CoTe [P63/mmc], on the lattice of RhTe / HSE / magnetic moment per atom: 0.57 μB per atom